Simulation summary

crystal; space group; method; result
Sn15Os3O14; Cm, No. 8; r²SCAN; "Bader volume averaged over Sn sites 18.2 Å^3; Bader volume averaged over Os sites 24.8 Å^3; Bader volume averaged over O sites 14.1 Å^3"
La2Co2SiC; Immm, No. 71; r²SCAN; "Bader volume averaged over La sites 22.5 Å^3; Bader volume averaged over Co sites 15.5 Å^3; Bader volume averaged over Si sites 21.5 Å^3; Bader volume averaged over C sites 12.7 Å^3"
Ca4PtGa3; Pmm2, No. 25; r²SCAN; "Bader volume averaged over Ca sites 15.8 Å^3; Bader volume averaged over Pt sites 37.6 Å^3; Bader volume averaged over Ga sites 34.1 Å^3"
SnBiAs; C2/m, No. 12; r2SCAN+rVV10; "Bader volume averaged over Sn sites 25.1 Å^3; Bader volume averaged over Bi sites 32.3 Å^3; Bader volume averaged over As sites 28.8 Å^3"
RbAgTc2O8; C2/m, No. 12; r²SCAN; "Bader volume averaged over Rb sites 26.5 Å^3; Bader volume averaged over Ag sites 18.4 Å^3; Bader volume averaged over Tc sites 10.9 Å^3; Bader volume averaged over O sites 16.8 Å^3"
La6YAl; P4/mmm; r²SCAN; "Bader volume averaged over La sites 33.2 Å^3; Bader volume averaged over Y sites 33.1 Å^3; Bader volume averaged over Al sites 37.0 Å^3"
Y2Sb2O; C2/m, No. 12; r2SCAN+rVV10; "Bader volume averaged over Y sites 15.3 Å^3; Bader volume averaged over Sb sites 39.1 Å^3; Bader volume averaged over O sites 13.8 Å^3"
Pd8Si2Sb; C2/m; r²SCAN; "Bader volume averaged over Pd sites 16.2 Å^3; Bader volume averaged over Si sites 9.9 Å^3; Bader volume averaged over Sb sites 18.4 Å^3"
SrRhAs2; Cmcm, No. 63; r²SCAN; "Bader volume averaged over Sr sites 18.6 Å^3; Bader volume averaged over Rh sites 19.5 Å^3; Bader volume averaged over As sites 23.6 Å^3"
Pd12Ga3Sb; P4/mmm; r²SCAN; "Bader volume averaged over Pd sites 15.7 Å^3; Bader volume averaged over Ga sites 12.1 Å^3; Bader volume averaged over Sb sites 16.6 Å^3"
Tl4ScCl7; C2/m, No. 12; r2SCAN+rVV10; "Bader volume averaged over Tl sites 31.0 Å^3; Bader volume averaged over Sc sites 9.6 Å^3; Bader volume averaged over Cl sites 31.2 Å^3"
Ca2PdCu; Fm-3m, No. 225; r²SCAN; "Bader volume averaged over Ca sites 14.1 Å^3; Bader volume averaged over Pd sites 32.5 Å^3; Bader volume averaged over Cu sites 26.5 Å^3"
Tl2NiVF6; Fm-3m, No. 225; r2SCAN+U; "Bader volume averaged over Tl sites 24.1 Å^3; Bader volume averaged over Ni sites 8.7 Å^3; Bader volume averaged over V sites 10.1 Å^3; Bader volume averaged over F sites 12.5 Å^3"
Sc5Ti; Cmmm, No. 65; r²SCAN; "Bader volume averaged over Sc sites 20.3 Å^3; Bader volume averaged over Ti sites 39.2 Å^3"
Ac3Ni2MnO9; P-3m1, No. 164; r2SCAN+U; "Bader volume averaged over Ni sites 7.5 Å^3; Bader volume averaged over Mn sites 6.5 Å^3; Bader volume averaged over Ac sites 19.5 Å^3; Bader volume averaged over O sites 11.2 Å^3"
Zr2Au3Al2; C2/m, No. 12; r²SCAN; "Bader volume averaged over Zr sites 15.8 Å^3; Bader volume averaged over Au sites 25.2 Å^3; Bader volume averaged over Al sites 9.9 Å^3"